Relaxed structures from a DFT study of a Si vacancy near the interface of pseudomorphic Si on Si0.75Ge0.25(001)

They can include metastable forms and reference structures, such as a clean host or a free molecule. Learned potentials proposed many of the starting structures, and made any amorphous part.

A periodic cell (Ge60Si419, charge -2), relaxed in HSE06:
479
Lattice="12.287 12.287 0 -12.287 12.287 0 0 0 32.6992" pbc="T T T"
Si -0.626 1.87 0.678
Si 3.053 3.054 0.694
Ge -1.877 5.529 0.685
Si 1.829 6.744 0.694
Si -6.788 7.997 0.684
Si 5.506 7.995 0.696
Ge -3.112 9.214 0.683
Ge 9.195 9.216 0.701
Ge 0.618 10.399 0.675
Si -7.995 11.665 0.694
Si 4.295 11.67 0.707
Si -4.326 12.876 0.658
Si 7.976 12.889 0.679
Si -0.633 14.15 0.678
Si 3.053 15.345 0.697
Si -5.568 16.595 0.66
Si 6.726 16.615 0.674
Ge -1.862 17.804 0.696
Si 1.833 19.029 0.691
Ge 0.625 22.687 0.673
Si 2.416 4.892 2.035
Si -6.137 6.168 2.03
Si 6.149 6.153 2.024
Si 2.417 17.181 2.038
Ge 0.006 0.023 2.065
Si -1.233 3.67 2.075
Si -2.463 7.378 2.092
Si 1.23 8.555 2.089
Si -7.398 9.826 2.063
Si 4.892 9.825 2.071
Si -3.757 11.074 2.06
Si 8.54 11.077 2.069
Ge 0.001 12.308 2.068
Si -8.604 13.507 2.055
Si 3.683 13.513 2.062
Ge -4.923 14.741 2.053
Ge 7.368 14.755 2.062
Si -1.228 15.948 2.084
Si -2.456 19.657 2.098
Si 1.232 20.84 2.086
Si -3.046 3.057 3.449
Si 0.594 4.316 3.426
Ge 4.276 5.545 3.408
Si -4.314 6.773 3.407
Si -0.613 7.965 3.446
Si 3.058 9.219 3.441
Si -5.569 10.445 3.433
Si 6.723 10.447 3.437
Si -10.412 12.901 3.439
Si 1.872 12.901 3.442
Si -6.778 14.094 3.432
Si 5.511 14.099 3.436
Si -3.05 15.337 3.445
Si 0.598 16.599 3.431
Ge 4.278 17.834 3.41
Si -4.315 19.051 3.403
Si -0.607 20.249 3.448
Si 3.058 21.505 3.438
Ge -1.901 11.671 3.466
Ge 10.394 11.674 3.471
Ge 1.213 2.459 4.832
Ge -3.68 4.925 4.82
Si -0.003 6.134 4.821
Si 3.637 7.386 4.807
Si -4.932 8.594 4.755
Si 7.356 8.589 4.751
Si -1.22 9.797 4.793
Si -9.801 11.076 4.79
Si 2.485 11.076 4.791
Si -6.149 12.288 4.805
Si 6.139 12.29 4.807
Ge 1.215 14.744 4.838
Ge -7.379 15.943 4.842
Ge 4.909 15.947 4.845
Ge -3.681 17.205 4.817
Si -0.001 18.418 4.823
Si 3.638 19.674 4.808
Si -1.217 22.083 4.793
Si -2.485 13.54 4.86
Si 9.805 13.544 4.862
Si -0.651 1.843 6.233
Si 3.053 3.078 6.245
Si -1.811 5.515 6.214
Si 1.833 6.743 6.185
Ge -6.762 7.956 6.167
Ge 5.526 7.955 6.165
Ge -3.073 9.162 6.164
Ge 0.62 10.464 6.183
Si -7.991 11.724 6.162
Si 4.297 11.725 6.162
Si -4.333 12.934 6.184
Si 7.956 12.936 6.184
Si -0.653 14.128 6.233
Si 3.054 15.364 6.249
Si -5.522 16.576 6.224
Si 6.766 16.579 6.227
Si -1.811 17.798 6.212
Si 1.835 19.029 6.186
Ge -3.072 21.446 6.16
Ge 0.622 22.75 6.183
Si 1.219 8.577 7.537
Si 1.22 20.864 7.536
Si -0.001 0.03 7.598
Si -1.228 3.685 7.595
Si 2.451 4.923 7.578
Si -2.476 7.313 7.575
Ge -7.36 9.879 7.556
Ge 4.927 9.878 7.554
Ge -3.669 11.08 7.569
Ge 8.619 11.078 7.566
Si -0.002 12.317 7.6
Si -8.598 13.526 7.575
Si 3.689 13.525 7.576
Si -4.917 14.75 7.576
Si 7.37 14.75 7.576
Si -1.228 15.971 7.595
Si 2.451 17.21 7.58
Si -6.15 18.393 7.58
Si 6.137 18.395 7.583
Si -2.475 19.598 7.572
Si 4.303 5.494 8.938
Si -4.309 6.71 8.926
Si -10.436 12.925 8.938
Si 1.851 12.925 8.94
Si -6.759 14.162 8.93
Si 5.528 14.16 8.93
Si -3.076 15.347 8.947
Si 9.211 15.346 8.946
Si 4.302 17.781 8.939
Si -4.308 18.995 8.922
Si 0.621 4.306 8.95
Ge -0.624 7.989 8.953
Ge 3.034 9.229 8.95
Si -5.512 10.455 8.953
Si 6.775 10.453 8.95
Si -1.813 11.686 8.975
Si 10.474 11.684 8.972
Si 0.622 16.592 8.952
Ge -0.624 20.275 8.951
Ge 3.034 21.517 8.95
Si 1.271 2.478 10.3
Si -3.719 4.889 10.297
Si 0.032 6.133 10.328
Ge -4.897 8.586 10.323
Ge 7.391 8.584 10.319
Si -9.885 11.092 10.316
Si 2.403 11.091 10.318
Ge -6.107 12.32 10.323
Ge 6.179 12.317 10.321
Si -2.459 13.514 10.312
Si 9.827 13.512 10.31
Si 1.272 14.765 10.304
Si -7.369 15.969 10.327
Si 4.916 15.967 10.326
Si -3.718 17.177 10.297
Si 0.032 18.42 10.328
Ge 3.7 7.337 10.353
Si -1.227 9.857 10.356
Ge 3.698 19.624 10.352
Si -1.227 22.143 10.354
Ge -0.582 1.813 11.681
Si 3.08 3.086 11.695
Ge -1.866 5.562 11.671
Si 1.832 6.736 11.73
Si -6.731 7.948 11.734
Si 5.56 7.947 11.734
Si 9.231 9.249 11.716
Si -3.057 9.254 11.72
Si 0.619 10.441 11.707
Ge -8.022 11.69 11.7
Ge 4.267 11.687 11.703
Si -4.252 12.929 11.729
Si 8.033 12.923 11.726
Ge -0.581 14.104 11.685
Si 3.081 15.371 11.7
Si -5.529 16.587 11.693
Si 6.754 16.584 11.691
Ge -1.865 17.851 11.673
Si 1.831 19.023 11.731
Si 0.619 22.726 11.706
Ge -1.219 3.694 13.106
Si 2.482 4.913 13.079
Si -2.492 7.411 13.069
Si 1.262 8.606 13.052
Ge -7.352 9.807 13.117
Ge 4.941 9.804 13.119
Si -3.664 11.084 13.09
Si 8.622 11.076 13.085
Si 0.023 12.249 13.096
Si -8.634 13.545 13.079
Si 3.658 13.541 13.085
Si -4.883 14.773 13.062
Si 7.399 14.766 13.057
Ge -1.218 15.987 13.11
Si 2.48 17.2 13.081
Si -6.119 18.411 13.093
Si 6.16 18.407 13.088
Si -2.488 19.7 13.073
Si 1.261 20.894 13.055
Si 0.021 24.534 13.094
Si 0.667 4.297 14.444
Si 4.317 5.535 14.448
Si -4.299 6.769 14.448
Ge -0.615 8.025 14.431
Si 10.464 11.663 14.444
Si -10.431 12.866 14.442
Si 1.856 12.868 14.445
Ge -0.613 20.311 14.438
Si -3.1 3.102 14.46
Si 3.06 9.192 14.476
Si -5.479 10.462 14.477
Si 6.815 10.454 14.483
Si -1.823 11.679 14.451
Ge -6.748 14.141 14.45
Ge 5.545 14.132 14.461
Si -3.096 15.403 14.471
Si 0.666 16.591 14.451
Si 4.312 17.82 14.451
Si -4.29 19.06 14.459
Si 3.057 21.48 14.478
Ge 1.255 2.442 15.836
Si -3.684 4.937 15.816
Ge 0.035 6.132 15.84
Si 3.711 7.368 15.823
Si -4.895 8.608 15.817
Si 7.412 8.609 15.836
Si -1.226 9.869 15.838
Si -9.819 11.047 15.821
Si 2.473 11.045 15.818
Si -6.13 12.274 15.843
Ge -2.456 13.542 15.843
Ge 9.822 13.521 15.827
Ge 1.256 14.732 15.837
Si -7.351 16.015 15.837
Si 4.928 16.007 15.838
Si -3.669 17.238 15.838
Si 3.704 19.653 15.824
Si -1.219 22.155 15.848
Si 6.172 12.261 15.855
Ge 0.038 18.424 15.854
Si -0.61 1.844 17.225
Si -1.853 5.519 17.194
Si 1.898 6.771 17.211
Si -6.74 7.998 17.172
Si 5.556 7.997 17.176
Si -3.06 9.222 17.181
Si 0.627 10.462 17.181
Si -7.979 11.667 17.181
Si 4.313 11.661 17.183
Si -4.318 12.903 17.216
Si 7.99 12.874 17.238
Si -9.163 15.377 17.203
Si 3.116 15.375 17.212
Si -5.507 16.615 17.187
Si 6.774 16.603 17.179
Si -1.839 17.823 17.229
Si 1.899 19.061 17.227
Si -3.038 21.503 17.212
Si 0.633 22.743 17.195
Si -0.599 14.166 17.25
Si -6.128 6.153 18.532
Si -2.443 7.376 18.532
Si 1.251 8.618 18.539
Si -7.366 9.829 18.541
Si 4.944 9.829 18.545
Si -3.682 11.056 18.545
Si 0.013 12.294 18.55
Si -8.572 13.523 18.538
Si 3.711 13.512 18.538
Si -4.896 14.772 18.547
Si 7.38 14.751 18.537
Si -6.114 18.452 18.547
Si -1.225 3.692 18.553
Si 2.486 4.922 18.556
Si 8.659 11.043 18.598
Si -12.268 12.289 18.561
Si -1.191 16.019 18.609
Si 2.484 17.207 18.568
Si -2.403 19.679 18.588
Si 1.262 20.907 18.563
Si -3.067 3.067 19.896
Si 0.628 4.311 19.891
Si 4.33 5.541 19.9
Si -4.287 6.766 19.883
Si -0.599 7.994 19.883
Si -9.192 9.228 19.922
Si 3.094 9.226 19.895
Si -5.522 10.445 19.892
Si 6.791 10.435 19.913
Si -1.835 11.678 19.892
Si -10.42 12.912 19.887
Si 1.859 12.914 19.889
Si -6.735 14.143 19.893
Si 5.546 14.129 19.896
Si -3.053 15.38 19.916
Si 4.325 17.825 19.896
Si -4.268 19.061 19.907
Si 10.524 11.635 19.974
Si 0.66 16.666 19.977
Si -0.551 20.293 19.96
Si 1.241 2.467 21.236
Si -3.684 4.917 21.236
Si 0.012 6.153 21.239
Si 3.713 7.384 21.248
Si -4.907 8.599 21.238
Si -1.224 9.833 21.239
Si 2.471 11.069 21.242
Si -6.13 12.297 21.237
Si 6.164 12.286 21.246
Si -2.448 13.52 21.248
Si 9.845 13.513 21.244
Si 1.243 14.754 21.244
Si -7.348 15.985 21.25
Si 4.925 15.972 21.24
Si 7.432 8.608 21.276
Si -9.817 11.088 21.255
Si -3.636 17.233 21.272
Si 3.707 19.649 21.257
Si 0.135 18.537 21.394
Si -1.059 22.111 21.392
Si -0.607 1.853 22.586
Si -1.84 5.538 22.584
Si 1.858 6.766 22.588
Si -6.753 8.014 22.578
Si 5.565 7.991 22.6
Si -3.074 9.222 22.582
Si 0.619 10.451 22.584
Si -7.963 11.66 22.576
Si 4.314 11.674 22.592
Si -4.295 12.9 22.586
Si 8.005 12.895 22.598
Si -0.606 14.141 22.591
Si -9.201 15.361 22.589
Si 3.079 15.358 22.59
Si -5.497 16.601 22.598
Si 6.76 16.594 22.593
Si -1.779 17.867 22.625
Si -2.988 21.499 22.63
Si 1.986 19.245 22.829
Si 0.848 22.662 22.825
Si -1.226 3.695 23.931
Si 2.473 4.921 23.935
Si -2.471 7.375 23.932
Si 1.227 8.606 23.935
Si -7.665 9.735 23.919
Si 4.927 9.83 23.941
Si -3.773 11.031 23.936
Si -12.268 12.3 23.921
Si -0.028 12.282 23.937
Si -8.615 13.499 23.926
Si 3.681 13.512 23.936
Si -4.914 14.741 23.938
Si 7.373 14.742 23.935
Si -1.213 15.986 23.946
Si 2.475 17.205 23.923
Si 6.115 18.437 23.928
Si 8.629 11.057 23.951
Si -6.089 18.445 23.953
Si -2.284 19.714 24.016
Si 2.165 21.201 24.603
Si -5.706 10.386 25.207
Si -3.071 3.07 25.284
Si 0.618 4.311 25.282
Si 4.326 5.535 25.28
Si -4.325 6.756 25.271
Si -0.627 7.99 25.278
Si 3.073 9.218 25.282
Si 6.772 10.439 25.288
Si -1.899 11.659 25.27
Si 10.474 11.666 25.296
Si -10.463 12.905 25.295
Si 1.824 12.902 25.282
Si -6.774 14.119 25.269
Si 5.526 14.122 25.284
Si -3.07 15.36 25.281
Si 0.626 16.612 25.291
Si 4.281 17.804 25.297
Si -4.214 19.068 25.286
Si -0.321 20.371 25.294
Si -9.967 10.868 26.387
Si 3.456 19.732 26.386
Si 1.221 2.467 26.629
Si -3.706 4.913 26.623
Si -0.013 6.148 26.629
Si 3.681 7.37 26.627
Si -4.997 8.601 26.59
Si 7.377 8.592 26.637
Si -1.265 9.828 26.624
Si 2.443 11.059 26.629
Si -6.21 12.239 26.591
Si 6.139 12.279 26.632
Si -2.487 13.504 26.628
Si 9.83 13.51 26.632
Si 1.214 14.751 26.629
Si -7.382 15.962 26.623
Si 4.907 15.962 26.628
Si -3.692 17.197 26.636
Si -0.026 18.45 26.644
Si -1.233 22.088 26.643
Si -6.927 7.986 27.821
Si -8.122 11.574 27.828
Si -3.134 9.21 27.947
Si -4.357 12.873 27.946
Si -0.62 1.85 27.985
Si 3.06 3.067 27.974
Si -1.864 5.526 27.973
Si 1.835 6.756 27.975
Si 5.524 7.978 27.973
Si 9.205 9.219 27.986
Si 0.591 10.439 27.97
Si 4.289 11.669 27.981
Si 7.978 12.902 27.981
Si -0.634 14.125 27.975
Si 3.062 15.354 27.981
Si -5.545 16.577 27.973
Si 6.736 16.583 27.977
Si -1.857 17.802 27.983
Si 1.835 19.025 27.957
Si 0.598 22.747 27.958
Si -7.428 9.807 29.244
Si -8.645 13.447 29.25
Si 6.052 18.46 29.243
Si -1.244 3.689 29.334
Si 2.45 4.911 29.325
Si 6.124 6.131 29.325
Si -2.502 7.373 29.303
Si 1.213 8.599 29.322
Si 4.906 9.819 29.321
Si -3.72 11.052 29.311
Si 8.586 11.059 29.336
Si -0.014 12.283 29.323
Si 12.279 12.285 29.325
Si 3.673 13.514 29.333
Si -4.948 14.717 29.311
Si 7.354 14.743 29.331
Si -1.251 15.962 29.337
Si 2.441 17.201 29.323
Si -2.477 19.65 29.324
Si 1.213 20.885 29.294
Si -4.377 6.766 30.617
Si -5.588 10.429 30.624
Si -6.808 14.089 30.637
Si 3.056 21.489 30.65
Si 0.608 4.303 30.677
Si 4.283 5.524 30.684
Si -0.646 7.979 30.65
Si 3.066 9.204 30.674
Si 6.739 10.444 30.68
Si -1.867 11.671 30.659
Si 10.435 11.683 30.674
Si -10.457 12.897 30.669
Si 1.829 12.895 30.681
Si 5.513 14.128 30.691
Si -3.105 15.334 30.67
Si 9.194 15.355 30.68
Si 0.605 16.581 30.675
Si 4.276 17.814 30.673
Si -4.323 19.039 30.67
Si -0.622 20.266 30.653
Si 1.222 2.455 32.025
Si -3.753 4.925 31.985
Si -0.001 6.156 32.014
Si 3.67 7.366 32.043
Si -4.981 8.594 31.988
Si 7.328 8.588 32.019
Si -1.253 9.822 31.988
Si -9.803 11.053 32.002
Si 2.484 11.057 32.017
Si -6.172 12.265 32.006
Si 6.129 12.281 32.041
Si -2.474 13.504 32.032
Si 9.82 13.516 32.038
Si 1.215 14.741 32.032
Si -7.408 15.944 32.012
Si 4.888 15.977 32.036
Si -3.732 17.184 32.007
Si 0.005 18.437 32.014
Si 3.664 19.658 32.029
Si -1.243 22.108 31.99
